Computed values

[PBE0-D3(BJ)] gas-phase reaction Ir(hfac)(chd) + H2 → IrH(chd) + Hhfac, chd: 1,3-cyclohexadiene, hfac: hexafluoroacetylacetonato (remark: not checked against measurements; the saddle lies below the separated products; oxidative addition wasn't searched): ΔH‡ (298 K), one step, relative to separated reactants = 81.6 kJ/mol, Eyring activation entropy of one step at 298 K and 1 bar, with separated reactants as reference = -105 J/(mol K)
[PBE0-D3(BJ) on r²SCAN+rVV10 geometries] FSG dielectric (SiOF) with [F] = 7 at.% (Si36F8O68), reaction Si-O + HF → Si-F + H-O of one molecule with one Si-O bond, one bond chosen as representative, 1.62 Å long, coordination 4 O at the attacked Si and 2 Si at the leaving O, angle at that O 142° (remark: the same calculation in r2SCAN+rVV10 missed its lab check on reaction energies; the glass is a bond-switching model): reaction energy relative to the gas-phase molecule and the pristine glass (negative = exothermic) = 0.19 eV
[B2GP-PLYP-D3(BJ)//ωB97X-D3(BJ)] the gas-phase ion-pair formation e⁻ + La(OH)3 → La(OH)2⁺ + OH⁻ + e⁻ (remark: not checked against measurements): thermochemical threshold at 0 K = 8.41 eV
[HISS] an O vacancy near the interface of amorphous SiO2 on amorphous InGaZnO4 (model 2), 1.8 Å into the amorphous SiO2 from interface 1, total charge 0, reaction: Si-Si + NH3 → Si-NH2 + H-Si (remark: one path at one site in one model; may include a change elsewhere in the stack; not checked against measurements): initial-state energy relative to the isolated neutral site and gas-phase NH3 = 0.14 eV, FS energy referenced to the separated reactants, neutral site and gas-phase NH3 = -2.40 eV
[r²SCAN+rVV10] β-Si3N4(0001) with NH2 and NH coverages of 6.0 and 6.0 nm⁻², etch step (*N)2(*NH)Si(OH) + HF(g) → (*N)(*NH)SiF(OH) + *NH (HF breaking the Si-N back bond (to *N)), simulation cell of 1.50 nm² (remark: this method missed its lab check on barriers; a higher saddle may lie on the way): reaction barrier measured from the adsorbed initial state = 1.90 eV, TS energy relative to isolated reactants = 1.16 eV, back-reaction barrier = 1.15 eV
[HISS + transition-state theory with r²SCAN prefactors] oxygen vacancy (V_O) in amorphous indium gallium zinc oxide with In:Ga:Zn = 10:1:1, structure 3, 177 atoms per cell (remark: a learned potential made the glass; not checked against measurements; the highest saddle's energy is only estimated; corrected for the glass's own relaxation): E_a of defect diffusion in charge state +2, 100–400 °C = 1.48 eV, log10 D_0 (cm²/s), q = +2, 100–400 °C = -1.3
[ωB97M-V//r²SCAN+rVV10] bare wurtzite ZnO(10-10), reaction ZnCl2(en)* + 2 H* (on O) → Zn vacancy holding 2 H + ZnCl2(en)(g) (en = ethylenediamine) at a top Zn atom (originally bonded to 3 O), 1.34 nm² cell (remark: not checked against measurements; a state may be metastable): energy cost of releasing the etch product from the surface into the gas phase = 3.37 eV
[r²SCAN] amorphous In-Ga oxide (In:Ga = 1:2), O atom (bonded to 1 In and 3 Ga; 2.87 Å from the defect) at interstitial H (charge -1; as H on metal; nearest metals In at 1.9 Å, In at 1.9 Å, Ga at 2.7 Å, Ga at 2.8 Å and Ga at 3.3 Å) (remark: not checked against measurements; a learned potential made the glass; usually not the lowest form at this charge; without the cell's charged background, about 0.2 eV higher per unit of positive charge; with the core hole its sign may differ): O 1s binding energy shift without final-state effects, relative to the O average in the defect-free film = 0.45 eV, initial-state ΔBE(O 1s) vs. the same atom without the defect = 0.27 eV
[LAK on r²SCAN geometries] In-Zn-O in the amorphous phase (In:Zn at. ratio 1:5), O atom (bonded to 1 In and 3 Zn; 3.41 Å from the defect) at interstitial H (charge -1; as a hydroxyl; nearest metals Zn at 2.3 Å, Zn at 2.4 Å, Zn at 2.4 Å, Zn at 2.5 Å and In at 2.8 Å) (remark: such values missed their lab check; a learned potential made the glass; it may ionize in a larger cell; metals trap two of the electrons, and in HSE06 such forms are almost never as stable as charge +1): ¹⁷O NMR quadrupolar coupling parameter C_Q = 2.49 MHz
[r²SCAN] a-HfO2 sandwiched between two TiN(001) electrodes, interface #1 (remark: one small model of the interface; the same calculation in HSE06 failed its lab check on electron barriers): E_F − E_VBM of the oxide = 3.40 eV
[HSE06 on r²SCAN geometries] amorphous InGaZnO4 of low density (5.24 g/cm³), In atom (bonded to 5 O; 2.58 Å from the defect) at interstitial H (charge -1; as a hydroxyl; nearest metals Ga at 2.5 Å, In at 2.6 Å, In at 2.8 Å, In at 2.8 Å and In at 3.1 Å) (remark: such values missed their lab check, which had only other elements; a learned potential made the glass; metals trap two of the electrons, and in HSE06 such forms are almost never as stable as charge +1): indium-115 quadrupolar coupling C_Q = 135 MHz
[r²SCAN] In-Zn-O in the amorphous phase (In:Zn at. ratio 1:2), O atom (bonded to 3 Zn; 3.53 Å from the defect) at an O vacancy (charge 0; the missing O was bonded to 3 In and 1 Zn; nearest metals In at 1.2 Å, Zn at 2.1 Å, In at 2.3 Å, In at 3.1 Å and In at 3.2 Å) (remark: such values missed their lab check; a learned potential made the glass; the structure isn't a minimum in HSE06): ¹⁷O NMR quadrupolar coupling parameter C_Q = 4.98 MHz, EFG asymmetry parameter η = 0.28
[PBEsol ΔSCF on r²SCAN+rVV10 geometries] clean RuAl(110), surface Ru atom (bonded to H, 6 Al and 4 Ru; 0.1 Å above the adsorbate-free surface's top heavy atom) beside reacted SiH(NMe2)3 (split into C6H18N3Si (on Ru) and H (on Ru)), adsorbate coverage of 1.00 per nm² (remark: its lab check passed, but had no case like this; other products may be lower): Ru 3d5/2 CLS relative to the substrate component = -0.09 eV
[r²SCAN] oxygen vacancy (V_O) close to the interface between amorphous HfO2 and amorphous SiO2, 1.5 Å into the amorphous SiO2 from interface 1, total charge +2, reaction: H in the O vacancy + H on a nearby anion → the vacancy + H2 (remark: one path at one site in one model; more than one step, with one saddle converged; not checked against measurements): back-reaction barrier, E_b,rev = 1.36 eV
[r²SCAN+rVV10] polar orthorhombic (Pca21) HfO2 with Nb on 12.5% of the cation sites and N on 6.25% of the anion sites, stress-free, one quasi-random Hf28Nb4O60N4 cell: mean static k value at fixed strain = 23.4, static dielectric tensor component ε_11 at fixed strain, with 1 along the long axis a = 20.8, static relative permittivity ε_r along the b axis at constant strain = 25.2, static dielectric constant parallel to the polarization axis c at constant strain = 24.2
[ωB97M-V//ωB97X-D3(BJ)] gas-phase dissociation SnH3(NEt2) → SnH2(NEt2) + H (remark: not checked against measurements): bond cleavage energy at 0 K = 3.02 eV
[RPBE ΔSCF on r²SCAN+rVV10 geometries] uncovered (111) face of iridium, C atom (bonded to 2 H and C, and to Ir of the surface) of intact adsorbed AlEt3, adsorbate coverage of 0.98 per nm² (remark: its lab check passed, but had no case like this; partly dissociated, with a bond stretched by over 18%): carbon 1s electron binding energy below the Fermi level after calibration against a single experimental peak = 283.97 eV
[a collision-limit estimate on ωB97M-V//PBE0-D3(BJ)] gas-phase reaction W(CO)5(NCMe) → W(CO)4(NCMe) + CO, NCMe: acetonitrile (remark: not checked against measurements): log10 of the upper limit to the high-pressure-limit rate constant (s⁻¹) at 200 °C = 0.7, log10 of the upper limit to the high-pressure-limit rate constant (s⁻¹) at 300 °C = 3.9, log10 of the upper limit to the high-pressure-limit rate constant (s⁻¹) at 400 °C = 6.2
[PBEsol on rescaled r²SCAN geometries] Cu [Fm-3m], substitutional-interstitial Ta-O pair (Ta on the Cu site), supercell with 108 lattice sites (remark: not checked against measurements; only an order of magnitude, with no vibrational entropy): common logarithm of the equilibrium pair formation constant at 100 °C (pairs over the product of unbound solutes, each normalised per host atom, at infinite dilution) = 14.2, common logarithm of the equilibrium pair formation constant at 400 °C (pairs over the product of unbound solutes, each normalised per host atom, at infinite dilution) = 8.2
[DD-r²SCAN] monoclinic ZrO2, Os-for-Zr substitution (Os_Zr), total spin moment of 2 μB in the +2 charge state and 3 μB in the +1 charge state (remark: a lower electronic state was found; the carrier changes its orbital on the way; the host also self-traps holes; such barriers missed their lab check, and real ones can be far lower): Marcus-theory energy barrier to hole capture, initial charge +1 = 0.00 eV
[ωB97M-V/SMD//B3LYP-D4] the first transition state in the aqueous oxidation of the Ge-Si bond of GeH3-SiH3 (a cluster model of SiGe) by HO2⁻, 3 further explicit waters, etchant at 1 mol/L, multistep oxidation; at this point: Si-O forms: bond order (Wiberg) of the Ge–Si linkage to the departing fragment = 0.99, IAO charge on the central Ge atom = 0.21 e, charge of the departing Si atom in the intrinsic atomic orbital basis = 0.48 e
[ωB97M-V/SMD//B3LYP-D4] cleavage of the Ge–Si bond by aqueous HF2⁻ in the Ge(GeH3)(SiH3)(OH)-SiH3 cluster model of SiGe, 3 extra explicit H2O, [etchant] = 1 M, direct route, no adduct (remark: this method missed its lab check; no saddle was found, so a constrained structure stands in for it): electronic energy of the first transition state relative to the separated reactants (Ge-F forms and Ge-Si breaks) = 78.6 kJ/mol
[optB88-vdW//r²SCAN+rVV10] clean (0001) facet of Ru, tricarbonyl(trimethylenemethane)ruthenium adsorbed on a full inhibitor layer of (dimethylamino)trimethylsilane (bound by SiMe3(NMe2) → SiC5H14N* + ½ H2; 1.9 per nm²), A = 1.57 nm² per cell (remark: not checked against measurements; it binds more strongly between the inhibitors): adsorption energy of the intact molecule, negative when bound = -0.40 eV
[r²SCAN ΔSCF on r²SCAN+rVV10 geometries] uncovered (110) face of tungsten, surface W atom (bonded to 10 W, and to 2 C of the adsorbate; 0.2 Å above the adsorbate-free surface's top heavy atom) beside reacted tricarbonyl(2,3-dimethylbutadiene)ruthenium (split into C8H10O2Ru (on W) and CO (on W)), adsorbate coverage of 0.88 per nm² (remark: its lab check passed, but had no case like this; other products may be lower): tungsten 4f7/2 electron binding energy below the Fermi level after calibration against a single experimental peak = 31.22 eV, W 4f7/2 CLS relative to the substrate component = -0.17 eV, initial-state component of the W 4f7/2 binding energy shift with respect to the substrate line = -0.15 eV, core-hole screening contribution to the W 4f7/2 BE shift relative to the substrate signal = -0.02 eV